- Sm3IrO7(010) in Pm, top layer Sm2O3, then 2 O and, on the other side, top layer 2 O, then SmIr, 2 O, Sm2O3 and 2 O: r2SCAN average surface energy of the two slab faces 1.37 J m⁻², half the trace of the mean surface stress tensor (tensile positive) 1.2 N/m
- SmOs2 in P63/mmc, (10-11) surface, ending in Os over SmOs and, on the other side, ending in SmOs over Sm: r2SCAN average surface energy of the two slab faces 2.11 J m⁻², half the trace of the mean surface stress tensor (tensile positive) 3.4 N/m
- Cu7Ag in Fm-3m, (110) surface, ending in 4 Cu over Cu3Ag and, on the other side, ending in Cu3Ag over 4 Cu: r2SCAN average surface energy of the two slab faces 1.61 J m⁻², half the trace of the mean surface stress tensor (tensile positive) 1.7 N/m
- Mg2ZnMoN4 in I-42m, (101) surface, ending in half a plane of Zn over N: r2SCAN average surface energy of the two slab faces 1.53 J m⁻², half the trace of the mean surface stress tensor (tensile positive) -1.6 N/m
- V2Fe3Ge2 in R3m, (01-12) surface, ending in 2 V over 2 Fe and, on the other side, ending in Fe over 2 Ge: r2SCAN average surface energy of the two slab faces 2.75 J m⁻², half the trace of the mean surface stress tensor (tensile positive) 1.5 N/m
- LaPt4Ge12(100) in Im-3, top layer 3 Ge (out of 4 Ge), then 4 Pt and, on the other side, top layer Ge (out of 4 Ge), then LaGe4, 4 Ge and 4 Pt: r2SCAN average surface energy of the two slab faces 1.09 J m⁻², half the trace of the mean surface stress tensor (tensile positive) -0.1 N/m
- SeS in P1, (10-1) surface, ending in half a plane of S over S and Se and, on the other side, ending in half a plane of S over Se: r2SCAN+rVV10 average surface energy of the two slab faces 0.22 J m⁻², half the trace of the mean surface stress tensor (tensile positive) 0.3 N/m
- Ba7SrPd3(110) in Cm, top layer Pd, then BaSr and, on the other side, top layer 2 Ba, then 2 Ba and 2 Pd: r2SCAN+rVV10 average surface energy of the two slab faces 0.48 J m⁻², half the trace of the mean surface stress tensor (tensile positive) 0.0 N/m
- ordered W0.25Mo0.75(111) in Fm-3m, top layer Mo, then Mo and W and, on the other side, top layer Mo, then W: r2SCAN average surface energy of the two slab faces 3.33 J m⁻², half the trace of the mean surface stress tensor (tensile positive) 2.2 N/m
- Cu2BeGeTe4 in I-4, (001) surface, ending in half a plane of Te over CuGe and, on the other side, ending in half a plane of Te over CuBe: r2SCAN+rVV10 average surface energy of the two slab faces 0.85 J m⁻², half the trace of the mean surface stress tensor (tensile positive) 0.4 N/m
- ScAgGe in P-62m, (0001) surface, ending in Ag3Ge2 over Sc3Ge and, on the other side, ending in Sc3Ge over Ag3Ge2: r2SCAN average surface energy of the two slab faces 1.69 J m⁻², half the trace of the mean surface stress tensor (tensile positive) 1.1 N/m
- TaW(001) in C2/m, top layer Ta, then Ta and W and, on the other side, top layer Ta, then W: r2SCAN average surface energy of the two slab faces 3.28 J m⁻², half the trace of the mean surface stress tensor (tensile positive) 3.5 N/m
- PrRhGe3(101) in I4mm, top layer a half-occupied layer of Pr, then Ge: r2SCAN average surface energy of the two slab faces 1.14 J m⁻², half the trace of the mean surface stress tensor (tensile positive) 1.5 N/m
- RhBO3(10-11) in R-3c, top layer a half-occupied layer of BO, then O: r2SCAN average surface energy of the two slab faces 2.20 J m⁻², ESS − EV (filled surface states) 0.78 eV, energy separation of unfilled surface states below the conduction-band bottom 0.70 eV, half the trace of the mean surface stress tensor (tensile positive) -1.3 N/m
- YV2Al20(110) in Fd-3m, top layer 5 Al, then 2 Al and, on the other side, top layer YVAl5, then 5 Al: r2SCAN average surface energy of the two slab faces 1.29 J m⁻², half the trace of the mean surface stress tensor (tensile positive) 1.5 N/m
- cubic Lu2O3(110), top layer O, then LuO and, on the other side, top layer Lu4O6, then O: r2SCAN average surface energy of the two slab faces 1.48 J m⁻², ESS − EV (filled surface states) 0.29 eV, energy separation of unfilled surface states below the conduction-band bottom 0.63 eV, half the trace of the mean surface stress tensor (tensile positive) 0.4 N/m
- WC-type MoN(10-11) in P-6m2, top layer N, then Mo and, on the other side, top layer Mo, then N: r2SCAN average surface energy of the two slab faces 1.79 J m⁻², half the trace of the mean surface stress tensor (tensile positive) 3.9 N/m
- Sc4SeS2 in R-3m, (10-11) surface, ending in Sc over S and Sc and, on the other side, ending in S over Sc and Se: r2SCAN average surface energy of the two slab faces 1.11 J m⁻², half the trace of the mean surface stress tensor (tensile positive) 0.7 N/m
- Zr2NiPdCu2In2(001) in P-4m2, top layer a half-occupied layer of PdCu, then ZrIn: r2SCAN average surface energy of the two slab faces 1.80 J m⁻², half the trace of the mean surface stress tensor (tensile positive) 2.0 N/m
- Ir5Sn7(110) in I4mm, top layer IrSn3, then 2 Ir and, on the other side, top layer 2 Ir, then Sn: r2SCAN average surface energy of the two slab faces 1.48 J m⁻², half the trace of the mean surface stress tensor (tensile positive) 0.2 N/m
- Nb2RuPtSn2(101) in I-42d, top layer NbSn, then Pt, NbSn and Ru and, on the other side, top layer Pt, then NbSn and Ru: r2SCAN average surface energy of the two slab faces 2.20 J m⁻², half the trace of the mean surface stress tensor (tensile positive) 1.7 N/m
- FeTi2O5 in Cmcm, (001) surface, ending in O over Ti and, on the other side, ending in FeO over O: r2SCAN+U average surface energy of the two slab faces 0.88 J m⁻², energy separation of unfilled surface states below the conduction-band bottom 0.22 eV, half the trace of the mean surface stress tensor (tensile positive) 0.2 N/m
- BaPt4Si4 in I4/m, (100) surface, ending in Ba over 2 Si and, on the other side, ending in 2 Si over Pt: r2SCAN average surface energy of the two slab faces 1.11 J m⁻², half the trace of the mean surface stress tensor (tensile positive) 1.8 N/m
- Mg3PdAu2Ga3(11-21) in P-62m, top layer Pd, then Ga and, on the other side, top layer 2 Au, then 2 Mg: r2SCAN average surface energy of the two slab faces 0.91 J m⁻², half the trace of the mean surface stress tensor (tensile positive) 1.1 N/m